First-principles data

Calculations on the band of the symmetric Ru-C stretch of C bonded to O and Ru (mixed with the skeletal bend at CH bonded to two C and Ru; skeletal bend at C bonded to O and Ru; one mode per cell) at the reacting site after the step Ru(chd)(CO)3 → Ru(chd)(CO)2* + CO (chd = 1,3-cyclohexadiene) on α-cristobalite SiO2(101) with a single-silanol density of 4.9 nm⁻² (simulation cell of 1.6 nm²) with r2SCAN+rVV10 (remark: the product may have lower forms) yield a mean length of the stretching bonds of 1.867 Å, a Cartesian force constant between the bond's two atoms (along the bond) of 12.9 eV/Å² and a share of the named motion in the band of 29 %.
Calculations on the band of the Ru-O stretch of O bonded to Mo and Ru (one mode per cell) at the reacting site after the step MoO2Cl2 → MoO2Cl* + Cl* on Ru(0001) with 0.25 ML of O in hcp hollows, (2×2) (simulation cell of 1.0 nm²) with r2SCAN+rVV10 (remark: the product may have lower forms) yield a mean length of the stretching bonds of 2.136 Å and a Cartesian force constant between the bond's two atoms (along the bond) of 3.5 eV/Å².